First-principles data

| compound | symmetry | case | functional | result | experiment |
|---|---|---|---|---|---|
| Y<sub>6</sub>O<sub>6</sub>TeS<sub>2</sub> | #162 | - | HSE06 hybrid DFT | calculated band gap 3.03 eV | - |
| AgGaSe2 | P42/m | - | HSE06 hybrid DFT | density 3.999 g/cm³; mean distance to the nearest neighbour 2.451 Å; lattice constant a 6.642 Å; lattice constant c 6.316 Å; mean distance from the Ag site to its 2 nearest neighbours 2.499 Å | AgGaSe2 (chalcopyrite, I-42d): density = 5.84 g/cm³ (X-ray) |
| SnLi<sub>4</sub>SiS<sub>6</sub> | #8 | - | DFT (PBEsol) | mean electron mass 0.40 electron masses | - |
| SnV<sub>2</sub>TiS<sub>8</sub> | #10 | - | PBEsol+DMFT | largest lasting moment of a d shell in the paramagnet 0.976 μB; largest instantaneous moment of a d shell 1.931 μB; mass enhancement of the quasiparticles 1.734 | - |
| Sn<sub>9</sub>Ge<sub>3</sub>Si<sub>8</sub> | #5 | - | B1WC | calculated smallest direct gap 0.483 eV | - |
| rock-salt InP | Fm-3m | - | DFT-LDA | density of states within about 0.2 eV of the Fermi level 0.520 states/eV per atom; mean Fermi velocity 7.717 10⁵ m/s | - |
| WNb | #38 | +1.6% [001] uniaxial strain | MACE-MPA-0 (machine-learned potential) | volume 17.1 Å³ per atom | - |
| Al<sub>4</sub>Ir<sub>2</sub>Mn | #166 | - | DFT (PBEsol) | bulk modulus 170 GPa | - |
| Eu4MgIn3 | R-3m | - | DFT (PBEsol) | density 6.974 g/cm³; mean distance to the nearest neighbour 3.315 Å; lattice constant a 5.478 Å; lattice constant c 26.85 Å; mean distance from the Eu site to its first shell of neighbours 3.487 Å | - |
| Hf2NbVO8F2 | Cm | - | HSE06 hybrid DFT | volume 16.9 Å³ per atom | - |
| W<sub>4</sub>V<sub>2</sub>C<sub>3</sub>N<sub>3</sub> | #156 | - | DFT (PBEsol) | bulk modulus 375 GPa | - |
| Nb<sub>3</sub>TiC<sub>2</sub>Sn<sub>2</sub> | #156 | - | DFT (PBEsol) | lowest optical phonon at the zone centre (negative if imaginary) 74.80 cm⁻¹ | - |
| Al<sub>2</sub>Co<sub>4</sub>FeCr | #166 | - | optB88-vdW | net moment 1.00 μB per atom | - |
| CuAg<sub>5</sub>Ni<sub>4</sub> | #123 | - | DFT (PBEsol) | lowest optical phonon at the zone centre (negative if imaginary) 49.63 cm⁻¹ | - |
| carbon diselenide | #136 | pressure: 4 GPa | DFT-LDA | mean electron mass 0.60 electron masses | - |
| NbMn8Co3 | P3m1 | - | PBEsol+DMFT | largest lasting moment of a d shell in the paramagnet 0.574 μB; largest instantaneous moment of a d shell 2.088 μB; mass enhancement of the quasiparticles 1.658 | - |